Computed values

VRu2Ir (space group #44) was studied in r2SCAN meta-GGA, where its cell volume per atom equals 13.6 Å^3/atom.